Simulation summary

crystal & space group & case & observed & method & result \\
\hline
A15 Nb3Rh & - & - & a = 5.12 Å (A15) & r2SCAN & ρ 9.304 g/cm³; ⟨dNN⟩ 2.649 Å; a-axis length 5.145 Å; mean Rh–neighbor distance (12 nearest neighbors) 2.876 Å \\
Ca2Mg2Se3S & Amm2 & - & - & LDA & enthalpy of formation -1.67 eV per atom \\
hexagonal hafnium zinc aluminum silicide Hf3ZnAl3Si2 & P-62m & - & - & r2SCAN & ρ 8.317 g/cm³; ⟨dNN⟩ 2.600 Å; a-axis length 6.755 Å; unit-cell parameter c 3.728 Å; mean distance d_avg of the 11 nearest atoms from the Hf site 2.895 Å \\
double perovskite barium lutetium tantalate & - & - & - & RS-DDH & theoretical minimum direct band gap 5.676 eV \\
triclinic KVOBr3Cl & P1 & +1.5% isotropic strain within the (001) plane & - & r2SCAN & softest optical mode frequency at q = 0 (negative if unstable) 49.25 cm-1 \\
rhombohedral TiInSeS & R3m & - & - & HSEsol & theoretical Eg 0.00 eV \\
tetragonal gallium aluminum nitride GaAlN2 & P4/nmm & - & - & LDA & atomic volume 8.8 A^3/atom \\
orthorhombic Pd2CuSn intermetallic & Fmmm & - & - & optB88-vdW & atomic volume 15.8 A^3/atom \\